We ran r²SCAN on Sc3P [Pnma] (r2SCAN-relaxed structure, c < a < b) and found that its G/A (ballistic) across (111) is 0.122 ×10¹⁵ S/m². We ran PBEsol on filled Re3B-type V3PN (remark: not checked against measurements) and found that its G/A (ballistic) across (111) is 0.781 ×10¹⁵ S/m² and its average Sharvin conductance per unit area over all plane orientations is 0.726 ×10¹⁵ S/m². We ran HSE06 on Ga2SrH2 [P-3m1] (structure optimized with r2SCAN) (remark: its Fermi surface is small, so slight doping could change this greatly) and found that its G/A (ballistic) across (0001) is 0.0242 ×10¹⁵ S/m², its G/A (ballistic) across (10-10) is 0.0285 ×10¹⁵ S/m², its G/A (ballistic) across (11-20) is 0.0283 ×10¹⁵ S/m² and its G/A (ballistic) across (10-11) is 0.0269 ×10¹⁵ S/m². When CdNi3N [Pm-3m] (structure optimized with r2SCAN) is calculated with r²SCAN, the G/A (ballistic) across (001) is 0.556 ×10¹⁵ S/m², the G/A (ballistic) across (110) is 0.549 ×10¹⁵ S/m² and the G/A (ballistic) across (111) is 0.543 ×10¹⁵ S/m². We ran LAK on orthorhombic copper monoselenide (r2SCAN-relaxed structure, a < b < c) and found that its G/A (ballistic) across (111) is 0.377 ×10¹⁵ S/m². We ran HSE06 on AlHf3N [Cmcm] (crystal structure from r2SCAN, cell edges a, c, b in order of increasing length) and found that its G/A (ballistic) across (111) is 0.668 ×10¹⁵ S/m². We ran RPBE on C40 VSi2 [P6222] (remark: not checked against measurements) and found that its G/A (ballistic) across (0001) is 0.415 ×10¹⁵ S/m², its G/A (ballistic) across (10-10) is 0.409 ×10¹⁵ S/m², its G/A (ballistic) across (11-20) is 0.416 ×10¹⁵ S/m², its G/A (ballistic) across (10-11) is 0.442 ×10¹⁵ S/m² and its average Sharvin conductance per unit area over all plane orientations is 0.434 ×10¹⁵ S/m². We ran PBEsol on AlRhLi2 [F-43m] (remark: not checked against measurements) and found that its G/A (ballistic) across (001) is 0.813 ×10¹⁵ S/m², its G/A (ballistic) across (110) is 0.770 ×10¹⁵ S/m², its G/A (ballistic) across (111) is 0.775 ×10¹⁵ S/m² and its average Sharvin conductance per unit area over all plane orientations is 0.790 ×10¹⁵ S/m². When Li2PdGa [F-43m] is calculated with PBEsol (remark: not checked against measurements), the G/A (ballistic) across (001) is 0.947 ×10¹⁵ S/m², the G/A (ballistic) across (110) is 0.899 ×10¹⁵ S/m², the G/A (ballistic) across (111) is 0.913 ×10¹⁵ S/m² and the average Sharvin conductance per unit area over all plane orientations is 0.919 ×10¹⁵ S/m². When CuHfSi2 [P4/nmm] (structure optimized with r2SCAN) is calculated with LAK, the G/A (ballistic) across (001) is 0.408 ×10¹⁵ S/m², the G/A (ballistic) across (100) is 0.569 ×10¹⁵ S/m², the G/A (ballistic) across (110) is 0.525 ×10¹⁵ S/m², the G/A (ballistic) across (101) is 0.557 ×10¹⁵ S/m² and the G/A (ballistic) across (111) is 0.526 ×10¹⁵ S/m². When CdAuSr [Pnma] (r2SCAN cell and atomic positions, with c > a > b) is calculated with LAK, the G/A (ballistic) across (001) is 0.351 ×10¹⁵ S/m², the G/A (ballistic) across (100) is 0.343 ×10¹⁵ S/m², the G/A (ballistic) across (010) is 0.433 ×10¹⁵ S/m², the G/A (ballistic) across (110) is 0.446 ×10¹⁵ S/m², the G/A (ballistic) across (101) is 0.348 ×10¹⁵ S/m² and the G/A (ballistic) across (011) is 0.433 ×10¹⁵ S/m². When NaBi [P4/mmm] (r2SCAN structure) is calculated with PBEsol (remark: without dispersion, so weakly bound layers or chains may lie too far apart; the lattice has imaginary phonons at 295 K in one or more functionals), the G/A (ballistic) across (001) is 0.255 ×10¹⁵ S/m², the G/A (ballistic) across (100) is 0.649 ×10¹⁵ S/m², the G/A (ballistic) across (110) is 0.734 ×10¹⁵ S/m², the G/A (ballistic) across (101) is 0.557 ×10¹⁵ S/m² and the G/A (ballistic) across (111) is 0.686 ×10¹⁵ S/m². We ran LAK on CsCl-type CdCa (structure optimized with r2SCAN) and found that its G/A (ballistic) across (001) is 0.614 ×10¹⁵ S/m², its G/A (ballistic) across (110) is 0.731 ×10¹⁵ S/m² and its G/A (ballistic) across (111) is 0.787 ×10¹⁵ S/m². When vasilite (Pd16S7) (structure optimized with r2SCAN) is calculated with PBEsol, the G/A (ballistic) across (001) is 0.286 ×10¹⁵ S/m², the G/A (ballistic) across (110) is 0.285 ×10¹⁵ S/m² and the G/A (ballistic) across (111) is 0.279 ×10¹⁵ S/m². We ran r²SCAN on IrLi [P-6m2] (remark: not checked against measurements) and found that its G/A (ballistic) across (0001) is 0.0720 ×10¹⁵ S/m², its G/A (ballistic) across (10-10) is 1.16 ×10¹⁵ S/m², its G/A (ballistic) across (11-20) is 1.22 ×10¹⁵ S/m², its G/A (ballistic) across (10-11) is 1.02 ×10¹⁵ S/m² and its average Sharvin conductance per unit area over all plane orientations is 0.937 ×10¹⁵ S/m². When Lu2ReC2 [Pnma] (r2SCAN structure, axes b < a < c) is calculated with HSE06, the G/A (ballistic) across (111) is 0.311 ×10¹⁵ S/m².